formula & space group & system & theory & average outward displacement of the defect's nearest neighbors [angstrom] & max. displacement of host atoms [angstrom] \\
\hline
hexagonal Mg$_{3}$AlB$_{8}$ (magnesium aluminum boride) & P6/mmm, hexagonal & neutral magnesium on the aluminum site, calculated in a cell of 48 atoms & r2SCAN meta-GGA & 0.026 & 0.041 \\
rhombohedral Co$_{2}$AgAl$_{4}$ intermetallic & R$\bar{3}$m, rhombohedral & neutral silver monovacancy, calculated in a cell of 28 atoms & r2SCAN meta-GGA & -0.004 & 0.087 \\
cubic ZrMnZn$_{4}$ intermetallic & F$\bar{4}$3m, cubic & neutral manganese monovacancy, calculated in a cell of 24 atoms & r2SCAN meta-GGA & -0.008 & 0.140 \\
Hf4BC3 & Pm-3m & neutral Hf vacancy (next to 6 C), 32-atom cell & r2SCAN meta-GGA & 0.113 & 0.113 \\
triclinic PdAu$_{7}$Ag$_{4}$ intermetallic & P$\bar{1}$, triclinic & neutral gold monovacancy (site 3 of 4), calculated in a cell of 24 atoms & r2SCAN meta-GGA & -0.038 & 0.080 \\
Eu3B2O6 & R-3c & neutral B vacancy, 44-atom cell & DFT (PBEsol) & 0.752 & 1.522 \\
tetragonal Ca$_{2}$Cu$_{3}$ZnGe$_{4}$ (calcium copper zinc germanide) & P$\bar{4}$m2, tetragonal & neutral copper monovacancy (4-fold site), calculated in a cell of 30 atoms & r2SCAN meta-GGA & 0.023 & 0.060 \\
tetragonal CaMg$_{4}$Au$_{2}$ intermetallic & P4$_{2}$/mnm, tetragonal & neutral magnesium on the gold site, calculated in a cell of 28 atoms & r2SCAN meta-GGA & 0.146 & 0.214 \\
cubic HfZrMnFe intermetallic & F$\bar{4}$3m, cubic & neutral zirconium on the manganese site, calculated in a cell of 32 atoms & DFT (PBEsol) & 0.113 & 0.120 \\
TiIrRhGa & I-4m2 & neutral Rh-on-Ti antisite, 32-atom cell & r2SCAN meta-GGA & -0.013 & 0.098 \\
monoclinic YCu$_{4}$Ga$_{8}$ intermetallic & C2/m, monoclinic & neutral copper monovacancy, calculated in a cell of 26 atoms & r2SCAN meta-GGA & -0.060 & 0.129 \\
FePtNi & P4mm & neutral Pt vacancy (next to 5 Fe and 8 Pt), 24-atom cell & r2SCAN meta-GGA & -0.042 & 0.107 \\
monoclinic InClBr$_{2}$ & C2, monoclinic & neutral bromine on the chlorine site, calculated in a cell of 32 atoms & r2SCAN+D3(BJ) & 0.020 & 0.058 \\
TiMo3Ge7Si & Pm & neutral Ti-on-Mo antisite (site 3 of 3), 24-atom cell & r2SCAN meta-GGA & 0.018 & 0.046 \\
Co5NiSe8 & I-4m2 & neutral Co vacancy (4-fold site), 28-atom cell & r2SCAN meta-GGA & 0.043 & 0.044 \\
In4Sn5 & I4/mmm & neutral Sn vacancy (next to 8 In and 4 Sn), 27-atom cell & r2SCAN meta-GGA & -0.057 & 0.058 \\
tetragonal PtNi$_{4}$CuAl$_{6}$ intermetallic & P4mm, tetragonal & neutral platinum on the aluminum site (next to 6 Al, 2 Cu and 6 Ni), calculated in a cell of 24 atoms & r2SCAN meta-GGA & 0.046 & 0.152 \\
orthorhombic ordered Sn$_{0.25}$Ge$_{0.125}$Si$_{0.625}$ & Cmm2, orthorhombic & neutral tin on the germanium site, calculated in a cell of 32 atoms & r2SCAN meta-GGA & 0.131 & 0.136 \\
hexagonal Ti$_{4}$AuC$_{2}$As & P$\bar{6}$m2, hexagonal & neutral arsenic on the gold site, calculated in a cell of 32 atoms & r2SCAN meta-GGA & -0.004 & 0.030 \\
Ge11Si & C2 & neutral Ge vacancy (site 4 of 6), 48-atom cell & r2SCAN meta-GGA & -0.389 & 0.426 \\
tetragonal YAsTe & P4/nmm, tetragonal & neutral tellurium monovacancy, calculated in a cell of 48 atoms & r2SCAN meta-GGA & 0.156 & 0.195 \\
hexagonal Ba$_{2}$AgAuSb$_{2}$ (barium silver gold antimonide) & P$\bar{6}$m2, hexagonal & neutral gold monovacancy, calculated in a cell of 24 atoms & r2SCAN meta-GGA & -0.027 & 0.052 \\
trigonal ordered Sr$_{0.25}$Ca$_{0.75}$Zn$_{2}$ & P3m1, trigonal & neutral strontium on the calcium site (next to 3 Ca, 1 Sr and 12 Zn), calculated in a cell of 36 atoms & r2SCAN meta-GGA & 0.043 & 0.087 \\
tetragonal MgZr$_{3}$ intermetallic & P4/mmm, tetragonal & neutral zirconium monovacancy (next to 4 Mg and 8 Zr), calculated in a cell of 36 atoms & r2SCAN meta-GGA & -0.003 & 0.035 \\